DFT results

DD-PBE0 on HSE06 geometries gives In on Si's site next to a vacancy of Si in diamond cubic Si (space group Fd-3m) (charge 0, spin 1/2, about C2h symmetry, nucleus: Si with 3 Si at 2.35 to 2.38 Å and 1 In at 2.86 Å, with the most spin, mean of 2 alike) (remark: sensitive to the k-mesh; the isotropic part lacks core polarization) an A_iso(²⁹Si) of -164 MHz and an anisotropic ²⁹Si hyperfine constant b (A∥ = a + 2b) of -20.3 MHz.
r2SCAN on HSE06 geometries predicts that a vacancy on the Ge sublattice in zinc-blende SiGe (an ordered alloy, charge -3, spin 1/2, about C2v symmetry, nucleus: Si with 3 Ge at 2.47 to 2.56 Å and 1 Si at 2.73 Å, with the most spin, mean of 2 alike) (remark: a lower, rearranged state exists; the state is in doubt; the isotropic part lacks core polarization) has an A_iso(²⁹Si) of -508 MHz and an anisotropic ²⁹Si hyperfine constant b (A∥ = a + 2b) of -12.0 MHz.
r2SCAN on HSE06 geometries gives C on N's site next to interstitial O in beta-Si3N4 (space group P63/m) (charge 0, spin 1/2, on the N site with 3 Si at a mean 1.74 Å, about Cs symmetry, nucleus: Si with 3 N at 1.72 to 1.73 Å and 1 C at 1.89 Å, 2.54 Å from the atom with the most spin, mean of 2 alike) (remark: the isotropic part lacks core polarization) an A_iso(²⁹Si) of -113 MHz and an anisotropic ²⁹Si hyperfine constant b (A∥ = a + 2b) of -10.1 MHz.
HSE06 gives a substitutional Al impurity at the Si site in sinoite (Si2N2O) (charge 0, spin 1/2, about C1 symmetry, nucleus: Si with 1 O at 1.61 Å and 3 N at 1.71 to 1.76 Å, 1.76 Å from the atom with the most spin, mean of 2 alike) (remark: the isotropic part lacks core polarization) an A_iso(²⁹Si) of 25.9 MHz and an anisotropic ²⁹Si hyperfine constant b (A∥ = a + 2b) of 0.19 MHz.
r2SCAN on HSE06 geometries predicts that a substitutional B impurity at the Si site in 4H-SiC (space group P6_3mc) (4H polytype, charge 0, spin 1/2, on the hexagonal site of Si, about Cs symmetry, nucleus: Si with 4 C at 1.86 to 1.89 Å, 1.86 Å from the atom with the most spin) (remark: the isotropic part lacks core polarization) has an A_iso(²⁹Si) of 24.8 MHz and an anisotropic ²⁹Si hyperfine constant b (A∥ = a + 2b) of 0.49 MHz.
r2SCAN on HSE06 geometries predicts that a substitutional N impurity at the O site in hafnon (HfSiO4) (charge 0, spin 1/2, about Cs symmetry, nucleus: Si with 3 O at 1.62 Å and 1 N at 1.71 Å, 1.71 Å from the atom with the most spin) (remark: the isotropic part lacks core polarization) has an A_iso(²⁹Si) of 36.1 MHz and an anisotropic ²⁹Si hyperfine constant b (A∥ = a + 2b) of 0.96 MHz.
r2SCAN on HSE06 geometries predicts that an oxygen divacancy in quartz (SiO2) (space group P3_221) (charge -1, spin 1/2, about C2 symmetry, nucleus: Si with 2 O at 1.68 Å and 2 Si at 2.53 Å, with the most spin) (remark: the isotropic part lacks core polarization) has an A_iso(²⁹Si) of -587 MHz and an anisotropic ²⁹Si hyperfine constant b (A∥ = a + 2b) of -31.5 MHz.